Computed values

We ran AM05 on Ag4Pt (space group R-3m, No. 166) and found that its density of electronic states g(E) within roughly 0.2 eV on either side of the Fermi level is 0.307 states/eV per atom.